Relaxed structures from a DFT study of Re on Ga's site in GaAs (F-43m)

They can include metastable forms and reference structures, such as a clean host or a free molecule. Learned potentials proposed many of the starting structures, and made any amorphous part.

A periodic cell (As128Ga127Re), relaxed in DD-r2SCAN (8.6% exact exchange):
256
Lattice="-11.3151 11.3151 11.3151 11.3151 -11.3151 11.3151 11.3151 11.3151 -11.3151" pbc="T T T"
Ga 11.307 8.487 -8.486
Ga 8.486 11.308 -8.486
As 7.07 7.071 -7.071
As 12.729 7.074 -7.074
As 9.898 9.899 -7.067
As 7.074 12.729 -7.074
Ga 5.656 5.657 -5.657
Ga 11.312 5.659 -5.659
Ga 8.484 8.485 -5.655
Ga 5.658 11.313 -5.659
As 7.07 4.242 -4.242
As 12.728 4.245 -4.244
As 4.242 7.071 -4.242
As 9.899 7.071 -4.241
As 7.07 9.9 -4.241
As 4.244 12.729 -4.244
Ga 5.656 2.827 -2.827
Ga 11.314 2.829 -2.829
Ga 16.97 2.83 -2.83
Ga 2.827 5.657 -2.827
Ga 8.485 5.656 -2.827
Ga 14.142 5.659 -2.829
Ga 5.655 8.486 -2.827
Ga 11.314 8.486 -2.829
Ga 2.829 11.315 -2.829
Ga 8.486 11.315 -2.829
Ga 5.658 14.143 -2.829
Ga 2.83 16.97 -2.83
As 1.381 1.382 -1.381
As 7.072 1.414 -1.414
As 12.729 1.415 -1.415
As 18.382 1.416 -1.416
As 4.24 4.241 -1.414
As 9.9 4.243 -1.414
As 15.556 4.244 -1.415
As 1.413 7.072 -1.414
As 7.07 7.07 -1.414
As 12.728 7.072 -1.414
As 4.242 9.901 -1.414
As 9.9 9.9 -1.414
As 1.414 12.729 -1.415
As 7.072 12.729 -1.414
As 4.243 15.557 -1.415
As 1.416 18.382 -1.416
Re -0.001 0 0
Ga 5.656 0 0
Ga 11.314 0 0
Ga 16.973 0 0
Ga 2.828 2.828 0.007
Ga 8.486 2.829 0
Ga 14.143 2.829 0
Ga -0.001 5.657 0
Ga 5.656 5.656 0.003
Ga 11.314 5.657 0
Ga 2.828 8.486 0
Ga 8.485 8.486 0.001
Ga -0.001 11.315 0
Ga 5.657 11.315 0
Ga 2.828 14.144 0
Ga -0.001 16.973 0
As 1.381 -1.382 1.382
As 7.072 -1.414 1.414
As 12.729 -1.415 1.415
As 18.382 -1.417 1.417
As -1.382 1.382 1.382
As 4.247 1.416 1.417
As 9.9 1.415 1.415
As 15.557 1.414 1.414
As 1.416 4.248 1.417
As 7.073 4.244 1.416
As 12.729 4.243 1.414
As -1.415 7.072 1.414
As 4.243 7.073 1.416
As 9.9 7.072 1.414
As 1.414 9.901 1.415
As 7.072 9.901 1.414
As -1.415 12.729 1.415
As 4.242 12.729 1.414
As 1.413 15.558 1.414
As -1.417 18.382 1.417
Ga 5.657 -2.828 2.828
Ga 11.314 -2.829 2.83
Ga 16.97 -2.831 2.831
Ga 2.828 0.007 2.829
Ga 8.486 0 2.829
Ga 14.143 0 2.829
Ga 0.006 2.828 2.829
Ga 5.659 2.83 2.831
Ga 11.315 2.829 2.83
Ga 16.972 2.828 2.828
Ga -2.828 5.657 2.828
Ga 2.83 5.66 2.831
Ga 8.487 5.659 2.83
Ga 14.144 5.656 2.828
Ga -0.001 8.486 2.829
Ga 5.658 8.487 2.83
Ga 11.315 8.486 2.829
Ga -2.83 11.315 2.83
Ga 2.829 11.315 2.83
Ga 8.486 11.315 2.829
Ga -0.001 14.144 2.829
Ga 5.655 14.145 2.828
Ga -2.831 16.97 2.831
Ga 2.827 16.973 2.828
As 7.07 -4.242 4.243
As 12.728 -4.245 4.245
As 4.24 -1.414 4.241
As 9.9 -1.414 4.243
As 15.556 -1.415 4.244
As 1.416 1.417 4.248
As 7.073 1.415 4.244
As 12.729 1.414 4.243
As -1.415 4.241 4.241
As 4.243 4.244 4.244
As 9.901 4.245 4.245
As 15.559 4.242 4.243
As -4.243 7.071 4.243
As 1.415 7.073 4.244
As 7.072 7.073 4.245
As 12.73 7.071 4.242
As -1.415 9.901 4.243
As 4.244 9.901 4.245
As 9.901 9.901 4.243
As -4.245 12.729 4.245
As 1.413 12.729 4.243
As 7.07 12.73 4.242
As -1.416 15.557 4.244
As 4.242 15.559 4.243
Ga 5.656 -5.657 5.657
Ga 11.312 -5.659 5.659
Ga 2.827 -2.827 5.657
Ga 8.485 -2.828 5.656
Ga 14.142 -2.83 5.659
Ga -0.001 0 5.657
Ga 5.656 0.002 5.656
Ga 11.314 0 5.658
Ga -2.828 2.827 5.657
Ga 2.83 2.83 5.66
Ga 8.487 2.829 5.659
Ga 14.144 2.828 5.656
Ga -5.657 5.657 5.657
Ga 0.002 5.656 5.656
Ga 5.658 5.658 5.658
Ga 11.317 5.659 5.659
Ga -2.828 8.486 5.656
Ga 2.829 8.487 5.659
Ga 8.487 8.488 5.658
Ga -5.659 11.313 5.659
Ga -0.001 11.315 5.658
Ga 5.658 11.317 5.659
Ga -2.83 14.143 5.659
Ga 2.827 14.145 5.656
As 7.07 -7.071 7.071
As 12.729 -7.074 7.075
As 4.242 -4.242 7.071
As 9.899 -4.242 7.071
As 1.413 -1.414 7.072
As 7.07 -1.414 7.071
As 12.728 -1.414 7.073
As -1.415 1.414 7.072
As 4.243 1.415 7.074
As 9.9 1.414 7.073
As -4.243 4.242 7.071
As 1.415 4.244 7.074
As 7.072 4.244 7.073
As 12.73 4.242 7.071
As -7.072 7.071 7.071
As -1.414 7.07 7.071
As 4.244 7.073 7.073
As 9.9 7.074 7.075
As -4.242 9.9 7.071
As 1.414 9.901 7.073
As 7.074 9.901 7.075
As -7.075 12.729 7.075
As -1.415 12.729 7.073
As 4.241 12.73 7.071
Ga 11.307 -8.487 8.487
Ga 8.484 -5.655 8.485
Ga 5.655 -2.828 8.486
Ga 11.314 -2.829 8.487
Ga 2.828 0 8.486
Ga 8.485 0 8.486
Ga 0 2.829 8.486
Ga 5.658 2.83 8.488
Ga 11.315 2.829 8.487
Ga -2.828 5.656 8.486
Ga 2.829 5.659 8.488
Ga 8.487 5.658 8.488
Ga -5.656 8.485 8.485
Ga 0 8.486 8.486
Ga 5.657 8.488 8.488
Ga 11.322 8.487 8.487
Ga -8.487 11.308 8.487
Ga -2.83 11.315 8.487
Ga 2.828 11.315 8.487
Ga 8.486 11.322 8.487
As 9.898 -7.067 9.899
As 7.07 -4.242 9.9
As 4.242 -1.414 9.901
As 9.9 -1.414 9.901
As 1.414 1.415 9.901
As 7.072 1.414 9.901
As -1.415 4.243 9.901
As 4.244 4.245 9.901
As 9.901 4.243 9.901
As -4.242 7.071 9.9
As 1.414 7.072 9.901
As 7.074 7.074 9.901
As -7.068 9.899 9.899
As -1.415 9.9 9.901
As 4.242 9.901 9.901
As 9.933 9.933 9.934
Ga 8.486 -8.487 11.308
Ga 5.658 -5.659 11.313
Ga 2.829 -2.829 11.315
Ga 8.486 -2.829 11.315
Ga -0.001 0 11.315
Ga 5.657 0 11.315
Ga -2.83 2.829 11.315
Ga 2.829 2.829 11.316
Ga 8.486 2.829 11.315
Ga -5.659 5.659 11.313
Ga -0.001 5.658 11.315
Ga 5.658 5.659 11.318
Ga -8.487 8.487 11.308
Ga -2.829 8.486 11.315
Ga 2.828 8.486 11.315
Ga 8.486 8.487 11.322
As 7.074 -7.074 12.73
As 4.244 -4.245 12.729
As 1.414 -1.415 12.73
As 7.072 -1.414 12.729
As -1.415 1.415 12.73
As 4.242 1.414 12.73
As -4.245 4.245 12.729
As 1.413 4.243 12.73
As 7.07 4.242 12.731
As -7.075 7.074 12.73
As -1.415 7.072 12.729
As 4.241 7.071 12.731
Ga 5.658 -2.829 14.143
Ga 2.828 0 14.144
Ga -0.001 2.829 14.144
Ga 5.655 2.828 14.145
Ga -2.83 5.659 14.143
Ga 2.827 5.656 14.145
As 4.243 -1.415 15.557
As 1.413 1.414 15.558
As -1.416 4.244 15.557
As 4.242 4.242 15.56
Ga 2.83 -2.83 16.971
Ga -0.001 0 16.974
Ga -2.831 2.83 16.971
Ga 2.827 2.827 16.973
As 1.416 -1.417 18.383
As -1.417 1.416 18.383

A periodic cell (As128Ga127Re, charge +1, net moment 1 μB), relaxed in r2SCAN:
256
Lattice="-11.3357 11.3357 11.3357 11.3357 -11.3357 11.3357 11.3357 11.3357 -11.3357" pbc="T T T"
Ga 11.313 8.491 -8.49
Ga 8.49 11.313 -8.489
As 7.081 7.081 -7.082
As 12.753 7.089 -7.084
As 9.915 9.916 -7.072
As 7.088 12.754 -7.084
Ga 5.663 5.664 -5.664
Ga 11.328 5.668 -5.666
Ga 8.492 8.493 -5.659
Ga 5.668 11.329 -5.667
As 12.751 4.254 -4.253
As 4.253 12.752 -4.253
As 7.081 4.249 -4.249
As 4.248 7.082 -4.249
As 9.916 7.083 -4.246
As 7.082 9.917 -4.246
Ga 11.334 2.835 -2.835
Ga 16.993 2.842 -2.841
Ga 8.498 5.664 -2.83
Ga 14.166 5.671 -2.835
Ga 5.663 8.499 -2.83
Ga 11.333 8.501 -2.83
Ga 2.835 11.334 -2.835
Ga 8.501 11.334 -2.83
Ga 5.67 14.166 -2.835
Ga 2.842 16.994 -2.841
As 7.088 1.416 -1.418
As 12.751 1.418 -1.418
As 4.242 4.243 -1.422
As 9.919 4.25 -1.416
As 15.582 4.252 -1.417
As 1.416 7.089 -1.418
As 7.079 7.079 -1.416
As 12.751 7.085 -1.416
As 4.25 9.919 -1.416
As 9.916 9.917 -1.415
As 1.417 12.751 -1.418
As 7.084 12.752 -1.416
As 4.251 15.583 -1.417
Re -0.001 0 0
Ga 5.679 0 0
Ga 11.335 0 0
Ga 16.992 0 0
Ga 2.847 2.847 0.035
Ga 8.504 2.834 0.001
Ga 14.166 2.834 0
Ga -0.001 5.679 0
Ga 5.663 5.664 0.007
Ga 11.335 5.668 0
Ga 2.833 8.505 0.001
Ga 8.498 8.499 0.002
Ga -0.001 11.336 0
Ga 5.667 11.336 0
Ga 2.833 14.167 0
Ga -0.001 16.992 0
As 1.382 -1.383 1.389
As 7.088 -1.416 1.418
As 12.751 -1.418 1.418
As 18.407 -1.417 1.42
As -1.383 1.383 1.389
As 4.263 1.417 1.421
As 9.919 1.418 1.418
As 15.582 1.416 1.418
As 1.416 4.264 1.421
As 7.088 4.252 1.417
As 12.751 4.251 1.417
As -1.417 7.089 1.418
As 4.251 7.088 1.417
As 9.919 7.085 1.416
As 1.417 9.92 1.418
As 7.084 9.919 1.416
As -1.418 12.751 1.418
As 4.25 12.752 1.417
As 1.416 15.583 1.418
As -1.417 18.408 1.421
Ga 5.669 -2.828 2.834
Ga 11.334 -2.835 2.835
Ga 16.993 -2.842 2.841
Ga 2.844 0.022 2.846
Ga 8.504 0.002 2.835
Ga 14.166 -0.002 2.835
Ga 0.022 2.845 2.846
Ga 5.677 2.842 2.841
Ga 11.336 2.835 2.835
Ga 17.002 2.828 2.834
Ga -2.828 5.669 2.834
Ga 2.842 5.678 2.841
Ga 8.504 5.671 2.835
Ga 14.172 5.664 2.831
Ga 0.001 8.505 2.835
Ga 5.67 8.505 2.835
Ga 11.337 8.501 2.831
Ga -2.836 11.334 2.835
Ga 2.835 11.337 2.835
Ga 8.501 11.338 2.831
Ga -0.002 14.166 2.835
Ga 5.663 14.173 2.831
Ga -2.843 16.994 2.841
Ga 2.827 17.002 2.834
As 7.081 -4.249 4.249
As 15.589 4.249 4.249
As -4.249 7.082 4.249
As 12.754 7.083 4.247
As 9.919 9.919 4.246
As 7.082 12.755 4.247
As 4.248 15.589 4.249
As 12.751 -4.254 4.253
As 4.246 -1.418 4.252
As 9.919 -1.417 4.251
As 15.583 -1.418 4.253
As 1.419 1.42 4.263
As 7.087 1.418 4.253
As 12.751 1.417 4.251
As -1.419 4.247 4.252
As 4.254 4.254 4.253
As 9.919 4.254 4.253
As 1.418 7.088 4.253
As 7.085 7.086 4.251
As -1.417 9.919 4.251
As 4.253 9.919 4.253
As -4.254 12.752 4.253
As 1.416 12.752 4.251
As -1.419 15.583 4.253
Ga 5.663 -5.664 5.665
Ga 11.328 -5.668 5.667
Ga 2.83 -2.831 5.674
Ga 8.499 -2.831 5.665
Ga 14.166 -2.836 5.671
Ga -0.001 0 5.677
Ga 5.667 0.007 5.669
Ga 11.335 0 5.668
Ga -2.831 2.831 5.674
Ga 2.842 2.843 5.677
Ga 8.504 2.836 5.671
Ga 14.172 2.831 5.665
Ga -5.664 5.664 5.665
Ga 0.006 5.667 5.669
Ga 5.671 5.672 5.671
Ga 11.342 5.668 5.667
Ga -2.831 8.499 5.665
Ga 2.836 8.505 5.671
Ga 8.504 8.505 5.662
Ga -5.669 11.329 5.667
Ga -0.001 11.336 5.668
Ga 5.668 11.343 5.667
Ga -2.837 14.166 5.671
Ga 2.83 14.172 5.665
As 7.081 -7.081 7.083
As 4.249 -4.25 7.085
As 9.917 -4.248 7.083
As 1.416 -1.416 7.09
As 7.082 -1.416 7.083
As 12.752 -1.416 7.085
As -1.417 1.416 7.09
As 4.252 1.419 7.089
As 9.919 1.416 7.085
As -4.25 4.25 7.085
As 12.753 4.248 7.083
As 1.418 4.253 7.089
As 7.086 4.254 7.087
As -7.082 7.081 7.083
As -1.417 7.082 7.083
As 4.253 7.087 7.087
As 9.917 7.089 7.084
As -4.248 9.918 7.083
As 1.416 9.919 7.085
As 7.088 9.917 7.084
As -1.417 12.752 7.085
As 4.247 12.754 7.083
Ga 11.313 -8.491 8.49
Ga 8.493 -5.658 8.495
Ga 14.163 -5.666 8.502
Ga 5.664 -2.831 8.501
Ga 11.333 -2.831 8.501
Ga 2.834 0.002 8.505
Ga 8.5 0.001 8.501
Ga 0.001 2.835 8.505
Ga 5.671 2.837 8.505
Ga 11.337 2.831 8.501
Ga -2.831 5.665 8.501
Ga 2.836 5.672 8.505
Ga 8.507 5.666 8.502
Ga -5.659 8.494 8.495
Ga 0.001 8.501 8.501
Ga 5.666 8.508 8.502
Ga 11.357 8.491 8.49
Ga -8.492 11.313 8.49
Ga -2.831 11.334 8.501
Ga 2.83 11.337 8.501
Ga 8.49 11.358 8.49
Ga -5.667 14.163 8.502
As 9.918 -7.072 9.915
As 7.083 -4.247 9.919
As 4.25 -1.416 9.92
As 9.917 -1.416 9.918
As 1.418 1.419 9.921
As 7.085 1.416 9.919
As 9.919 4.247 9.918
As -1.417 4.251 9.92
As 4.256 4.256 9.92
As -4.248 7.084 9.919
As 1.416 7.085 9.919
As 7.093 7.093 9.914
As 12.752 7.072 9.915
As -7.073 9.919 9.916
As -1.416 9.918 9.918
As 4.247 9.919 9.918
As 9.953 9.953 9.947
As 7.071 12.753 9.915
Ga 8.488 -8.488 11.301
Ga 5.671 -5.672 11.329
Ga 2.836 -2.837 11.334
Ga 8.501 -2.831 11.335
Ga -0.001 0 11.336
Ga 5.668 0 11.336
Ga -2.837 2.837 11.334
Ga 2.836 2.837 11.337
Ga 8.501 2.831 11.336
Ga -5.673 5.672 11.329
Ga -0.001 5.668 11.336
Ga 5.671 5.672 11.342
Ga -8.489 8.488 11.301
Ga -2.832 8.502 11.335
Ga 2.83 8.502 11.336
Ga 8.488 8.488 11.371
As 7.093 -7.093 12.758
As 4.256 -4.256 12.752
As 1.418 -1.419 12.751
As 7.085 -1.416 12.752
As -1.42 1.419 12.751
As 4.25 1.416 12.752
As 7.083 4.247 12.753
As -4.257 4.256 12.752
As 1.416 4.251 12.752
As -7.094 7.093 12.758
As -1.417 7.085 12.752
As 4.247 7.084 12.753
Ga 5.671 -2.837 14.166
Ga 2.834 -0.002 14.166
Ga -0.002 2.835 14.166
Ga 5.664 2.831 14.171
Ga -2.837 5.672 14.166
Ga 2.83 5.665 14.171
As 4.252 -1.419 15.582
As 1.416 1.416 15.581
As 4.249 4.25 15.587
As -1.42 4.253 15.582
Ga 2.842 -2.843 16.995
Ga -0.001 0 16.994
Ga -2.843 2.843 16.995
Ga 2.83 2.831 16.998
As 1.419 -1.42 18.408
As -1.42 1.42 18.408
As 4.246 1.418 18.42
As 1.418 4.247 18.42
As 1.382 1.383 21.283

A periodic cell (As128Ga127Re), relaxed in r2SCAN:
256
Lattice="-11.3357 11.3357 11.3357 11.3357 -11.3357 11.3357 11.3357 11.3357 -11.3357" pbc="T T T"
Ga 11.328 8.502 -8.502
Ga 8.502 11.328 -8.502
As 7.083 7.084 -7.084
As 12.752 7.087 -7.087
As 9.916 9.916 -7.08
As 7.087 12.753 -7.087
Ga 5.667 5.667 -5.667
Ga 11.333 5.669 -5.669
Ga 8.499 8.5 -5.665
Ga 5.669 11.333 -5.669
As 12.751 4.252 -4.252
As 4.252 12.752 -4.252
As 7.083 4.25 -4.25
As 4.249 7.084 -4.25
As 9.917 7.084 -4.249
As 7.083 9.918 -4.249
Ga 5.667 2.833 -2.832
Ga 11.335 2.834 -2.834
Ga 17.001 2.836 -2.835
Ga 2.832 5.668 -2.832
Ga 8.5 5.666 -2.833
Ga 14.168 5.669 -2.834
Ga 5.666 8.501 -2.833
Ga 11.335 8.502 -2.834
Ga 2.834 11.335 -2.834
Ga 8.501 11.336 -2.834
Ga 5.669 14.168 -2.834
Ga 2.835 17.001 -2.835
As 1.381 1.381 -1.381
As 7.084 1.416 -1.416
As 12.752 1.417 -1.417
As 18.415 1.419 -1.419
As 4.248 4.248 -1.417
As 9.918 4.25 -1.416
As 15.584 4.252 -1.418
As 1.416 7.085 -1.416
As 7.083 7.083 -1.416
As 12.752 7.085 -1.417
As 4.25 9.919 -1.416
As 9.918 9.918 -1.417
As 1.417 12.753 -1.417
As 7.085 12.752 -1.417
As 4.251 15.585 -1.418
As 1.419 18.416 -1.419
Re -0.001 0 0
Ga 5.666 0 0
Ga 11.335 0 0
Ga 17.004 0 0
Ga 2.833 2.833 0.007
Ga 8.501 2.834 0
Ga 14.169 2.834 0
Ga -0.001 5.667 0
Ga 5.666 5.666 0.003
Ga 11.335 5.668 0
Ga 2.833 8.502 0
Ga 8.501 8.501 0.001
Ga -0.001 11.336 0
Ga 5.667 11.336 0
Ga 2.833 14.17 0
Ga -0.001 17.004 0
As 1.381 -1.381 1.381
As 7.084 -1.416 1.417
As 12.752 -1.417 1.418
As 18.415 -1.419 1.419
As -1.382 1.381 1.382
As 4.255 1.419 1.419
As 9.918 1.417 1.418
As 15.586 1.416 1.417
As 1.419 4.256 1.419
As 7.086 4.252 1.418
As 12.752 4.25 1.417
As -1.417 7.085 1.417
As 4.251 7.086 1.418
As 9.919 7.085 1.417
As 1.417 9.919 1.418
As 7.085 9.919 1.417
As -1.418 12.753 1.418
As 4.25 12.752 1.417
As 1.416 15.586 1.417
As -1.42 18.416 1.419
Ga 5.667 -2.833 2.833
Ga 11.335 -2.835 2.835
Ga 17.001 -2.836 2.836
Ga 2.833 0.007 2.833
Ga 8.501 0 2.834
Ga 14.169 0 2.834
Ga 0.007 2.833 2.834
Ga 5.669 2.836 2.836
Ga 11.335 2.834 2.835
Ga 17.003 2.833 2.833
Ga -2.833 5.668 2.833
Ga 2.835 5.67 2.836
Ga 8.502 5.669 2.835
Ga 14.17 5.666 2.833
Ga -0.001 8.502 2.834
Ga 5.669 8.503 2.835
Ga 11.335 8.502 2.834
Ga -2.835 11.335 2.835
Ga 2.834 11.336 2.835
Ga 8.501 11.336 2.834
Ga -0.001 14.17 2.834
Ga 5.666 14.17 2.833
Ga -2.836 17.001 2.836
Ga 2.832 17.004 2.833
As 4.248 -1.417 4.249
As -1.418 4.249 4.249
As 12.753 7.084 4.25
As 7.083 12.754 4.25
As 7.083 -4.25 4.25
As 12.751 -4.252 4.253
As 9.918 -1.417 4.251
As 15.584 -1.418 4.252
As 1.419 1.419 4.256
As 7.086 1.418 4.252
As 12.752 1.416 4.251
As 4.251 4.252 4.252
As 9.919 4.252 4.253
As 15.587 4.25 4.25
As -4.251 7.084 4.25
As 1.417 7.086 4.252
As 7.085 7.086 4.252
As -1.417 9.919 4.251
As 4.252 9.919 4.253
As 9.919 9.919 4.251
As -4.253 12.752 4.253
As 1.416 12.752 4.251
As -1.419 15.585 4.252
As 4.249 15.588 4.25
Ga 5.667 -5.667 5.667
Ga 11.333 -5.669 5.669
Ga 2.832 -2.833 5.668
Ga 8.5 -2.833 5.667
Ga 14.168 -2.835 5.67
Ga -0.001 0 5.667
Ga 5.666 0.002 5.667
Ga 11.335 0 5.668
Ga -2.833 2.833 5.668
Ga 2.835 2.836 5.67
Ga 8.502 2.835 5.67
Ga 14.17 2.833 5.667
Ga -5.668 5.667 5.667
Ga 0.002 5.666 5.667
Ga 5.668 5.668 5.669
Ga 11.337 5.669 5.669
Ga -2.833 8.501 5.667
Ga 2.834 8.503 5.67
Ga 8.502 8.503 5.668
Ga -5.67 11.333 5.669
Ga -0.001 11.336 5.668
Ga 5.669 11.338 5.669
Ga -2.835 14.168 5.67
Ga 2.832 14.17 5.667
As 7.083 -7.084 7.084
As 12.752 -7.087 7.087
As 4.249 -4.25 7.084
As 9.917 -4.249 7.084
As 1.416 -1.416 7.085
As 7.083 -1.416 7.084
As 12.752 -1.417 7.085
As -1.417 1.416 7.085
As 4.251 1.418 7.087
As 9.919 1.417 7.085
As 12.753 4.249 7.084
As -4.251 4.25 7.084
As 1.417 4.252 7.087
As 7.085 4.252 7.086
As -7.085 7.084 7.084
As -1.417 7.083 7.084
As 4.251 7.086 7.086
As 9.918 7.087 7.087
As -4.25 9.918 7.084
As 1.416 9.919 7.085
As 7.087 9.919 7.087
As -7.088 12.753 7.087
As -1.417 12.752 7.085
As 4.249 12.754 7.084
Ga 11.328 -8.502 8.503
Ga 8.499 -5.666 8.5
Ga 5.666 -2.833 8.501
Ga 11.335 -2.834 8.502
Ga 2.833 0 8.502
Ga 8.501 0 8.501
Ga -0.001 2.834 8.502
Ga 5.669 2.835 8.503
Ga 11.335 2.834 8.502
Ga -2.833 5.666 8.501
Ga 2.834 5.669 8.503
Ga 8.502 5.668 8.503
Ga -5.666 8.5 8.5
Ga 0 8.501 8.501
Ga 5.668 8.503 8.503
Ga 11.342 8.502 8.503
Ga -8.503 11.328 8.503
Ga -2.835 11.336 8.502
Ga 2.834 11.336 8.502
Ga 8.502 11.343 8.503
As 9.916 -7.08 9.917
As 7.083 -4.249 9.918
As 4.25 -1.417 9.919
As 9.918 -1.417 9.919
As 1.417 1.417 9.919
As 7.085 1.417 9.919
As -1.417 4.25 9.919
As 4.252 4.252 9.919
As 9.919 4.251 9.919
As -4.25 7.084 9.918
As 1.416 7.085 9.919
As 7.087 7.087 9.919
As -7.081 9.916 9.917
As -1.418 9.918 9.919
As 4.25 9.919 9.919
As 9.954 9.954 9.955
Ga 8.502 -8.502 11.329
Ga 5.669 -5.669 11.333
Ga 2.834 -2.834 11.336
Ga 8.501 -2.834 11.336
Ga -0.001 0 11.336
Ga 5.667 0 11.336
Ga -2.835 2.834 11.336
Ga 2.834 2.834 11.336
Ga 8.501 2.834 11.336
Ga -5.67 5.669 11.333
Ga -0.001 5.668 11.336
Ga 5.669 5.669 11.338
Ga -8.503 8.502 11.329
Ga -2.835 8.502 11.336
Ga 2.834 8.502 11.336
Ga 8.502 8.502 11.343
As 7.087 -7.087 12.753
As 4.252 -4.252 12.752
As 1.417 -1.417 12.753
As 7.085 -1.417 12.752
As -1.418 1.417 12.753
As 4.25 1.416 12.753
As 7.083 4.249 12.754
As -4.253 4.252 12.752
As 1.416 4.25 12.753
As -7.088 7.087 12.753
As -1.417 7.085 12.752
As 4.249 7.084 12.754
Ga 5.669 -2.835 14.169
Ga 2.833 0 14.17
Ga -0.001 2.834 14.17
Ga 5.666 2.833 14.171
Ga -2.835 5.669 14.169
Ga 2.832 5.666 14.171
As 4.251 -1.418 15.585
As 1.416 1.416 15.587
As -1.419 4.252 15.585
As 4.249 4.25 15.588
Ga 2.835 -2.836 17.002
Ga -0.001 0 17.005
Ga -2.836 2.836 17.002
Ga 2.832 2.833 17.004
As 1.419 -1.419 18.416
As -1.42 1.419 18.416
